Computed values

NpPuN₃ [#12] by r2SCAN -> mean Bader charge on neptunium atoms 2.25 e, mean Bader charge on plutonium atoms 2.00 e, mean Bader charge on nitrogen atoms -1.42 e